DFT results

crystal & system & theory & remark & per-interface interlayer cohesive energy [meV/Å^2] \\
\hline
5-layer stack of InSe in AbbA BccB CaaC AbbA CaaC stacking & stacking written from the bottom layer up, anion sites capitalized & optB86b-vdW & not checked against measurements; sensitive to the choice of valence shells & 18.84 \\